Calculated properties

W(110) with Pd in a quarter of its top layer / r²SCAN+rVV10 (remark: the added element's arrangement is assumed) / ε_d (surface-layer Pd, E_F = 0) -2.87 eV / ε_d (surface-layer W, E_F = 0) -0.05 eV